Compound; Case; Functional; Remark; Change in O 1s binding energy on introducing the defect (initial-state model, 2-atom average for the lower-valued of 2 kinds of site 3.7 Å from the defect centre) [eV]; Defect-induced initial-state O 1s binding-energy shift for one atom 3.7 Å from the defect center (higher-valued of 2 site types at that distance) [eV]; Initial-state O 1s BE with the defect minus that without it, for one atom 3.8 Å from the defect center [eV]; Initial-state Si 2p BE with the defect minus that without it, for one atom 4.0 Å from the defect center [eV]
SiO2 layer on the (110) surface of silicon; "O vacancy (charge 0; 0.6 Å into the amorphous SiO2 from the interface; nearest its centre are Si at 1.2 Å, Si at 1.3 Å and O at 2.3 Å) in a stack"; PBEsol on HSE06 geometries; "atoms' shifts narrowly missed their lab check; one small model of the interface"; -0.01; 0.03; 0.02; 0.01